Computed values

formula, space group, case, method, remark, result
InP, -, vacancy-beryllium pair (V_{In}–Be_{In}), DFT-HSE06, Be_In–v_In can rearrange into a lower defect; v_In can rearrange into a lower defect, "E_b for n-type limit, E_F = E_c (isolated defects minus complex) -0.70 eV"
tetragonal Ag3Ga2AlSe6, I-4, "(110) surface plane, outermost layer 3 Se, subsurface Ag3GaAl2 and, on the other side, outermost layer 3 Se, subsurface Ag3Ga3", DFT-r2SCAN, -, γ_avg 0.37 J/m2; average tensile surface stress (τ_11 + τ_22)/2 0.7 N/m